First-principles data

The O interstitial (O_i) in cubic aluminum antimonide (AlSb) in F-43m (defect charge of -2) was studied in DFT-r2SCAN, where its distance from O to Sb (the 4th to 6th nearest Sb) equals 3.41 Å and its stretching force constant between O and Sb (the 4th to 6th nearest Sb) equals 0.9 eV/Å².